4H-SiC [P63mc], Sc on Si's site next to Si on C's site, 4H polytype, charge +1, on the Si site with 4 C at 1.88 to 1.89 Å and the C site with 4 Si at 1.88 to 1.90 Å; r2SCAN meta-GGA (remark: such values missed their lab check; the frozen core may make Si's shifts 10 to 20% too large); Si 2p initial-state CLS (binding-energy scale, perfect-crystal reference) of one atom at a distance of 4.0 Å from the defect centre 0.56 eV; Si 2p initial-state CLS (binding-energy scale, perfect-crystal reference) of one atom at a distance of 4.9 Å from the defect centre 1.00 eV